DFT results

α-aluminum(III) oxide (R-3c), Pb-on-Al substitution (Pb_Al), charge 0, spin 1/2, about C3 symmetry, nucleus: O with 4 Al at 1.81 to 2.01 Å, 4.21 Å from the atom with the most spin, mean of 3 alike by DD-PBE0 on HSE06 geometries -> isotropic ¹⁷O hyperfine coupling a -5.90 MHz, axial ¹⁷O hyperfine coupling b (A∥ = a + 2b) -1.35 MHz, net spin on the atom (in its Voronoi cell) 0.007 electrons
zircon-type hafnium(IV) silicate, Si–Si defect pair (Si_Hf–Si_Hf), charge +2, spin 1, about C1 symmetry, nucleus: O with 1 Si at 1.70 Å and 1 Hf at 2.36 Å, with the most spin by HSE06 -> isotropic ¹⁷O hyperfine coupling a -20.2 MHz, axial ¹⁷O hyperfine coupling b (A∥ = a + 2b) -65.6 MHz, quadrupole coupling eQVzz/h of ¹⁷O -14.9 MHz, field-gradient asymmetry η 0.33, net spin on the atom (in its Voronoi cell) 0.897 electrons, net s spin on the atom (in its PAW sphere) 0.012 electrons
monoclinic hafnium(IV) oxide (P21/c), Sn–Nb defect pair (Sn_Hf–Nb_Hf), charge -2, spin 1/2, about C1 symmetry, nucleus: O with 3 Hf at 2.07 to 2.32 Å and 1 Nb at 2.27 Å, 2.27 Å from the atom with the most spin by r²SCAN on HSE06 geometries (remark: in a test radical the isotropic part was over 25% off the all-electron value) -> isotropic ¹⁷O hyperfine coupling a -3.57 MHz, axial ¹⁷O hyperfine coupling b (A∥ = a + 2b) -3.30 MHz
zircon-type ZrSiO4, N–Al defect pair (N_O–Al_Si), charge +3, spin 1/2, about C1 symmetry, nucleus: O with 1 Si at 1.63 Å and 2 Zr at 2.16 to 2.23 Å, 3.17 Å from the atom with the most spin by DD-PBE0 on HSE06 geometries -> isotropic ¹⁷O hyperfine coupling a -1.25 MHz, axial ¹⁷O hyperfine coupling b (A∥ = a + 2b) -0.96 MHz, quadrupole coupling eQVzz/h of ¹⁷O -2.40 MHz, net spin on the atom (in its Voronoi cell) 0.005 electrons
α-quartz silicon(IV) oxide (P3221), Hg-on-Si substitution (Hg_Si), charge +1, spin 3/2, about C1 symmetry, nucleus: O with 1 Si at 1.62 Å and 1 Hg at 1.93 Å, 2.97 Å from the atom with the most spin by PBEsol on HSE06 geometries (remark: a lower, rearranged state exists; the ground state is unsure) -> isotropic ¹⁷O hyperfine coupling a -1.91 MHz, axial ¹⁷O hyperfine coupling b (A∥ = a + 2b) -8.65 MHz, quadrupole coupling eQVzz/h of ¹⁷O -5.75 MHz, net spin on the atom (in its Voronoi cell) 0.206 electrons
cubic yttrium sesquioxide (Ia-3), Hf–Ge defect pair (Hf_Y–Ge_Y), charge -1, spin 1/2, on the Y site with 6 O at a mean 2.28 Å and the Y site with 6 O at a mean 2.28 Å, about C1 symmetry, nucleus: O with 1 Ge at 1.95 Å and 3 Y at 2.26 to 2.37 Å, 1.95 Å from the atom with the most spin by DD-PBE0 on HSE06 geometries -> isotropic ¹⁷O hyperfine coupling a -5.47 MHz, axial ¹⁷O hyperfine coupling b (A∥ = a + 2b) -6.84 MHz, quadrupole coupling eQVzz/h of ¹⁷O -2.78 MHz, net spin on the atom (in its Voronoi cell) 0.052 electrons
A-lanthanum sesquioxide, Sn-on-La substitution (Sn_La), charge 0, spin 1/2, about C3v symmetry, nucleus: O with 4 La at 2.36 to 2.47 Å, 3.95 Å from the atom with the most spin by PBEsol on HSE06 geometries (remark: this charge is never the stable one) -> isotropic ¹⁷O hyperfine coupling a -2.25 MHz, axial ¹⁷O hyperfine coupling b (A∥ = a + 2b) -1.52 MHz, quadrupole coupling eQVzz/h of ¹⁷O -0.47 MHz, net spin on the atom (in its Voronoi cell) 0.019 electrons
rutile TiO2 (P42/mnm), F on O's site next to F on O's site, charge 0, spin 1, about C2 symmetry, nucleus: O with 3 Ti at 1.89 to 2.03 Å, 2.03 Å from the atom with the most spin, mean of 2 alike by r²SCAN on HSE06 geometries (remark: in a test radical the isotropic part was over 25% off the all-electron value) -> isotropic ¹⁷O hyperfine coupling a 1.83 MHz, axial ¹⁷O hyperfine coupling b (A∥ = a + 2b) -0.78 MHz
rutile germanium(IV) oxide, Hg-on-Ge substitution (Hg_Ge), charge -1, spin 1/2, about D2h symmetry, nucleus: O with 3 Ge at 1.87 to 1.90 Å, 4.46 Å from the atom with the most spin, mean of 8 alike by DD-PBE0 on HSE06 geometries -> isotropic ¹⁷O hyperfine coupling a -1.91 MHz, axial ¹⁷O hyperfine coupling b (A∥ = a + 2b) -1.47 MHz, quadrupole coupling eQVzz/h of ¹⁷O 8.05 MHz, net spin on the atom (in its Voronoi cell) 0.007 electrons
HfZrO4 (Pc), Ti on Hf's site next to Y on Hf's site, polar orthorhombic phase, Hf and Zr in alternate (001) planes, charge 0, spin 1/2, about C1 symmetry, nucleus: O with 2 Hf at 2.06 to 2.13 Å and 1 Zr at 2.18 Å, 2.7 Å from the atom with the most spin by DD-PBE0 on HSE06 geometries (remark: a lower, rearranged state exists) -> isotropic ¹⁷O hyperfine coupling a -6.04 MHz, axial ¹⁷O hyperfine coupling b (A∥ = a + 2b) -6.79 MHz, quadrupole coupling eQVzz/h of ¹⁷O 0.96 MHz, net spin on the atom (in its Voronoi cell) 0.038 electrons
wurtzite zinc monoxide (P63mc), Sn–Mg defect pair (Sn_Zn–Mg_Zn), charge +1, spin 1/2, about Cs symmetry, nucleus: O with 4 Zn at 1.96 to 1.99 Å, 3.79 Å from the atom with the most spin by DD-PBE0 on HSE06 geometries (remark: probably depends on the cell's size) -> isotropic ¹⁷O hyperfine coupling a -19.1 MHz, axial ¹⁷O hyperfine coupling b (A∥ = a + 2b) -0.79 MHz, quadrupole coupling eQVzz/h of ¹⁷O -0.35 MHz, net spin on the atom (in its Voronoi cell) 0.008 electrons
MgO (Fm-3m), Al on Mg's site next to B on Mg's site, charge +1, spin 1/2, about Cs symmetry, nucleus: O with 5 Mg at 1.96 to 2.05 Å, 2.76 Å from the atom with the most spin by DD-PBE0 on HSE06 geometries -> isotropic ¹⁷O hyperfine coupling a -40.7 MHz, axial ¹⁷O hyperfine coupling b (A∥ = a + 2b) -4.65 MHz, quadrupole coupling eQVzz/h of ¹⁷O 1.63 MHz, net spin on the atom (in its Voronoi cell) 0.041 electrons
monoclinic zirconium(IV) oxide, Ta–C defect pair (Ta_Zr–C_O), charge 0, spin 1/2, on the O site with 4 Zr at a mean 2.21 Å, about C1 symmetry, nucleus: O with 3 Zr at 2.15 to 2.30 Å and 1 Ta at 2.28 Å, 2.63 Å from the atom with the most spin by r²SCAN on HSE06 geometries (remark: this charge is never the stable one; in a test radical the isotropic part was over 25% off the all-electron value) -> isotropic ¹⁷O hyperfine coupling a -17.1 MHz, axial ¹⁷O hyperfine coupling b (A∥ = a + 2b) -5.06 MHz
beta-gallium sesquioxide (C2/m), Ca–Al defect pair (Ca_Ga–Al_Ga), charge +1, spin 1, on the Ga site with 6 O at a mean 2.00 Å and the Ga site with 6 O at a mean 2.00 Å, about C1 symmetry, nucleus: O with 1 Ga at 1.92 Å, 1 Al at 1.96 Å and 1 Ca at 2.31 Å, 3.71 Å from the atom with the most spin by r²SCAN on HSE06 geometries (remark: in a test radical the isotropic part was over 25% off the all-electron value) -> isotropic ¹⁷O hyperfine coupling a -43.4 MHz, axial ¹⁷O hyperfine coupling b (A∥ = a + 2b) -52.8 MHz
monoclinic indium gallium zinc oxide (P2/m), N–N defect pair (N_O–N_O), Ga and Zn ordered in rows, charge -1, spin 1/2, on the O site with 2 Ga and 2 Zn at a mean 2.03 Å and the O site with 2 Ga and 2 Zn at a mean 2.03 Å, about C1 symmetry, nucleus: O with 1 Ga at 1.84 Å and 2 Zn at 1.92 to 2.02 Å, 2.83 Å from the atom with the most spin by PBEsol on HSE06 geometries -> isotropic ¹⁷O hyperfine coupling a -2.88 MHz, axial ¹⁷O hyperfine coupling b (A∥ = a + 2b) -9.18 MHz, net spin on the atom (in its Voronoi cell) 0.053 electrons
rutile SnO2 (P42/mnm), Sb on Sn's site next to a vacancy of Sn, charge -2, spin 1/2, about C1 symmetry, nucleus: O with 2 Sn at 2.06 to 2.09 Å, with the most spin by r²SCAN on HSE06 geometries (remark: not fully relaxed; in a test radical the isotropic part was over 25% off the all-electron value) -> isotropic ¹⁷O hyperfine coupling a -100 MHz, axial ¹⁷O hyperfine coupling b (A∥ = a + 2b) -125 MHz
bixbyite diindium trioxide (Ia-3), Zn–N defect pair (Zn_In–N_O), charge -1, spin 1/2, on the In site with 6 O at a mean 2.19 Å, about C1 symmetry, nucleus: O with 1 Zn at 2.07 Å and 3 In at 2.18 to 2.24 Å, 2.92 Å from the atom with the most spin by HSE06 -> isotropic ¹⁷O hyperfine coupling a -9.79 MHz, axial ¹⁷O hyperfine coupling b (A∥ = a + 2b) -4.80 MHz, quadrupole coupling eQVzz/h of ¹⁷O 1.74 MHz, field-gradient asymmetry η 0.29, net spin on the atom (in its Voronoi cell) 0.025 electrons, net s spin on the atom (in its PAW sphere) 0.001 electrons